- Ag2Pd5La [No. 139]: HSE06 hybrid DFT calculated band gap 0.00 eV
- Ag4BaSb2(1 0 0) surface [No. 136], 4.2 Å film: DFT (PBEsol) calculated band gap 0.00 eV
- InSc2N3 [No. 63]: r2SCAN+D3(BJ)-ATM calculated band gap 1.10 eV
- AgAuZr2(1 0 0) surface [No. 139], 10.6 Å film: optB88-vdW calculated band gap 0.00 eV
- Nb2Ta5, (101)-oriented film, about 10 Å thick ({710} on the underlying cubic axes), with W for the outermost Ta: SOGGA calculated band gap 0.00 eV
- Al2Zn2Au5(1 1 0) surface [No. 12], 8.2 Å film: r2SCAN meta-GGA calculated band gap 0.00 eV
- InCu8(1 1 0) surface [No. 139], 11.0 Å film: rev-vdW-DF2 calculated band gap 0.00 eV
- PtLaGe2 [No. 63]: SG4 calculated band gap 0.00 eV